DFT results

## amorphous Si40C44H60 (SiC:H, [H] = 42 at.%), reaction Si-CH3 + H2S → Si-SH + CH4 of one molecule with one Si-CH3 bond, at one 1.85 Å bond picked for a low transition state, with the attacked Si bonded to 4 C, and the leaving C to 3 H and 1 Si at angles of 105°, 111° and 116° to the bond, in the product
r2SCAN+rVV10 results
remark: the glass is a bond-switching model
q_Bader(attacked Si): 2.73 e
net Bader charge on the reacting molecule's S: -0.65 e

## amorphous Hf2Si2O5N2, reaction Si-O + HBr → Si-Br + H-O of one molecule with one Si-O bond, at one 1.61 Å bond picked for a low transition state, with the attacked Si bonded to 3 O and 1 N, and the leaving O to 2 Si at an angle of 176° to the bond, in the product
r2SCAN+rVV10 results
remark: a learned potential made the glass; other bonds change too; the attacked bond doesn't fully break
q_Bader(attacked Si): 3.13 e
Bader charge q(O) of the leaving atom: -1.54 e
net Bader charge on the reacting molecule's Br: -0.65 e
Bader charge of the transferred hydrogen: 0.66 e